Formula & System & Functional & Remark & Result \\
\hline
bond-breaking step that turns adsorbed CHC into adsorbed C2 plus hydrogen adatom on Al/Sc-terminated Al$_3$Sc(111) & - & r²SCAN+rVV10//rev-vdW-DF2 & not checked against measurements; the surface itself rearranges & ΔE$_r$ (each adsorbed species calculated separately) -0.19 eV \\
bare (100) face of TiN & reaction [C4H10N]* + Ru(tmm)(CO)3 → [C4H10N]Ru(tmm)(CO)2* + CO (Ru(tmm)(CO)3 = tricarbonyl(trimethylenemethane)ruthenium) at a full inhibitor layer of butylamine (bound by BuNH2 → C4H10N* + ½ H2; 5.6 per nm²), less one molecule per cell,, 1.78 nm² surface unit cell & r²SCAN+rVV10 & not checked against measurements & reaction energy to the adsorbed products, relative to the separated reactants 1.31 eV \\